Compound  Space group  System  Method  Remark  Result
Y-Ir-In compound YIr₂In  P6₃/mmc  -  DFT-r2SCAN  doubtful: the average over energy may be far from the value at the Fermi level itself, and can even change the other way  mean density of states in a window of roughly ±0.2 eV centred on E_F 0.938 states/eV per atom
W-Pt-Ni-Al compound WPtNi₂Al₄  R3m  +2.25% uniaxial deformation along [112̄0]  TASK  -  mean density of states in a window of roughly ±0.2 eV centred on E_F 0.491 states/eV per atom
Nb-Ir-Co compound NbIrCo₂  Amm2  -  mBEEF  -  mean density of states in a window of roughly ±0.2 eV centred on E_F 0.724 states/eV per atom
ZrS  P4/nmm  -2% uniaxial strain along [100]  DFT-HSE06  -  mean density of states in a window of roughly ±0.2 eV centred on E_F 0.460 states/eV per atom; average Fermi velocity 6.196 10⁵ m/s
In4Bi  P-3m1  +2.4% shear strain between [0001] and [11-20]  DFT-PBEsol  -  mean density of states in a window of roughly ±0.2 eV centred on E_F 0.422 states/eV per atom; strain energy 0.644 meV/atom; τ_shear 0.296 GPa
Nb-Pt compound NbPt₃  I4/mmm  -1.2% biaxial strain parallel to (001)  DFT-PBEsol  doubtful: the average over energy may be far from the value at the Fermi level itself, and can even change the other way  mean density of states in a window of roughly ±0.2 eV centred on E_F 0.517 states/eV per atom
CoAg₂SiTe₄  I4̄2m  +1.6% biaxial strain parallel to (001)  DFT-PBEsol  -  mean density of states in a window of roughly ±0.2 eV centred on E_F 0.706 states/eV per atom; spin polarization near the Fermi level -27.12 %; largest local magnetic moment (spin contribution) 1.432 Bohr magnetons; strain energy 1.790 meV/atom; mean in-plane stress (negative in compression) 0.646 GPa
TiZnCd2  P4/mmm  -  optB86b-vdW  -  mean density of states in a window of roughly ±0.2 eV centred on E_F 0.931 states/eV per atom; average Fermi velocity 3.181 10⁵ m/s
Au-In compound AuIn₄  I4₁/a  -  WC  -  mean density of states in a window of roughly ±0.2 eV centred on E_F 0.405 states/eV per atom
Ba-Sr-Ca compound BaSr₄Ca₄  I4/mmm  -  WC  -  mean density of states in a window of roughly ±0.2 eV centred on E_F 1.261 states/eV per atom
Ga3AlAsSb3  R3m  -  DFT-PBEsol  -  mean density of states in a window of roughly ±0.2 eV centred on E_F 0.037 states/eV per atom
Mg-La-Cu-Al compound MgLa₂Cu₃Al₄  P4̄m2  -3.6% biaxial strain parallel to (100)  DFT-HSE06  -  mean density of states in a window of roughly ±0.2 eV centred on E_F 0.455 states/eV per atom
PbZrPI  R3m  -  DFT (LDA)  -  mean density of states in a window of roughly ±0.2 eV centred on E_F 0.661 states/eV per atom; average Fermi velocity 2.288 10⁵ m/s
Al₃PBi₂  P4/mmm  -  r2SCAN+rVV10  -  mean density of states in a window of roughly ±0.2 eV centred on E_F 0.432 states/eV per atom
Pd-In compound Pd₅In  Cmmm  under +1.2% shear between [010] and [100]  DFT-PBEsol  -  mean density of states in a window of roughly ±0.2 eV centred on E_F 0.915 states/eV per atom; strain energy 0.598 meV/atom; τ_shear 1.042 GPa
NaCl-type InTe  -  -  N12-SX  -  mean density of states in a window of roughly ±0.2 eV centred on E_F 0.415 states/eV per atom; average Fermi velocity 11.10 10⁵ m/s